First-principles data

hybrid DFT (HSE06) gives aluminum on the hafnium site paired with titanium on the hafnium site in o-hafnium oxide in Pca2_1 (remark: the host may rearrange around Al_Hf–Ti_Hf(+1)) a total magnetization for charge state q = +1 of 2 μB.
hybrid DFT (HSE06) predicts that zirconium on the silicon site paired with copper at an interstitial site in quartz (silica) in P3_221 (remark: the host may rearrange around Zr_Si–Cu_i(-1)) has a total magnetization for charge state q = -1 of 0 μB.
hybrid DFT (HSE06) predicts that Al on Zr's site next to Sr on Zr's site in monoclinic ZrO2 in P21/c has a total magnetization for charge state q = -3 of 0 μB.
hybrid DFT (HSE06) gives La on Hf's site next to Sr on Hf's site in HfZrO4 in Pc (an ordered alloy) (remark: the host may rearrange around La_Hf–Sr_Hf(-1)) a total magnetization for charge state q = -1 of 0 μB.
hybrid DFT (HSE06) gives titanium on the silicon site paired with a missing silicon atom in 4H-silicon carbide (remark: Ti_Si–v_Si(-1) can rearrange into a lower defect; Ti_Si–v_Si can rearrange into a lower defect; another spin is within 0.1 eV) a total magnetization for charge state q = -1 of 3 μB.
hybrid DFT (HSE06) gives Ga on Al's site next to Y on Al's site in α-Al2O3 in R-3c a total magnetization for charge state q = +1 of 1 μB, a total magnetization for charge state q = 0 of 0 μB and a total magnetization for charge state q = -2 of 0 μB.